Simulation summary

## Pm-3m Ni3Si(100) on Fm-3m SnTe(100)
r²SCAN+rVV10 results
remark: this method failed a lab check: work of separation
work of separation W_sep: 2.30 J/m2

## Pnma CaZrO3(001) on P-4m2 AlInP2(100) [zincblende (110)]
r²SCAN+rVV10 with HSE06 band edges results
VBO (CaZrO3 − AlInP2): -3.01 eV
CBO (CaZrO3 − AlInP2): 0.434 eV

## interface of Al0.25Ga0.75As0.25Sb0.75 with In0.8125Al0.0625Ga0.125As grown on InP(001)
HSE06 + SOC results
CBO (In0.8125Al0.0625Ga0.125As − Al0.25Ga0.75As0.25Sb0.75): -0.966 eV
VBO (Al0.25Ga0.75As0.25Sb0.75 − In0.8125Al0.0625Ga0.125As): 0.490 eV
computed bandgap of Al0.25Ga0.75As0.25Sb0.75: 0.999 eV
computed bandgap of In0.8125Al0.0625Ga0.125As: 0.522 eV

## Pbca PdSe2(001)/P-4m2 AlInAs2(112) [zincblende (110)] junction, lattice match 2
r²SCAN+rVV10 results
work of separation W_sep: 0.330 J/m2
minimum atom–atom distance between film and substrate: 2.54 angstrom
interfacial dipole: 0.246 eV

## Pm-3m NiAl(110) on I-42d AgAlS2(103), fit 2
r²SCAN+rVV10 results
remark: this method failed a lab check: work of separation
work of separation W_sep: 1.30 J/m2

## P4/mmm Ba2Nb5O9(001)/Cmcm SnSe(010) junction
r²SCAN+rVV10 results
remark: this method failed a lab check: work of separation
work of separation W_sep: 1.04 J/m2

## interface of Hg0.375Cd0.625S with Hg0.375Cd0.625S0.875Te0.125 grown on Hg0.375Cd0.625S(001)
HSE06 + SOC results
CBO (Hg0.375Cd0.625S0.875Te0.125 − Hg0.375Cd0.625S): -0.00690 eV
VBO (Hg0.375Cd0.625S − Hg0.375Cd0.625S0.875Te0.125): -0.475 eV
computed bandgap of Hg0.375Cd0.625S: 1.37 eV
computed bandgap of Hg0.375Cd0.625S0.875Te0.125: 0.887 eV

## Fm-3m MgO(100)/P-43n Ag3PO4(100) junction
r²SCAN+rVV10 results
work of separation W_sep: 0.959 J/m2
minimum atom–atom distance between film and substrate: 2.11 angstrom
interfacial dipole: -0.274 eV

## C2/m HgCdO2(100) deposited on F-43m TbNiSb(110)
r²SCAN+rVV10 with HSE06 band edges results
remark: 4f levels left out
VBO (HgCdO2 − TbNiSb): -1.76 eV
CBO (HgCdO2 − TbNiSb): -0.354 eV

## Pnnm FeP2(101) on I-4 Cu2ZnSnS4(100)
r²SCAN+rVV10 results
work of separation W_sep: 1.69 J/m2
minimum atom–atom distance between film and substrate: 2.10 angstrom
interfacial dipole: 0.170 eV

## 2D heterostructure GeBi2Te4/CdPSe3
r²SCAN+rVV10 results
interface binding energy: 13.2 meV Å⁻²
interlayer spacing: 3.64 angstrom
interfacial dipole: 0.0312 eV

## InP(100)–Mg interface
r²SCAN results
interfacial energy: -0.361 J/m2